DFT results

bare Ru(10-10) following chlorine adsorption, 13.1 × 10¹⁴ cm⁻² Cl added, in-plane supercell area: 0.92 nm2 by r2SCAN+rVV10 (remark: a rebuilt layer, which a real surface needn't reach; from a provisional projection; r2SCAN+rVV10's magnetism here may be an artefact) -> mean Cl-Ru ICOHP (added Cl bonded to 3 Ru) -1.93 eV, mean Cl-Ru bond order ICOBI (added Cl bonded to 3 Ru) 0.27